Simulation summary

We ran r²SCAN+U on Tl3NpBr6 (thallium neptunium bromide) (space group No. 14) and found that its opposite-spin valence band edge below the VBM is 1.08 eV and its spin splitting between the conduction band edges is 0.23 eV.
When Sc2Mg2PtAuZn2 (space group No. 115) is calculated with r²SCAN, the ε″ (interband, 3 eV) is 9.6 and the ε″ (interband, 5 eV) is 7.3.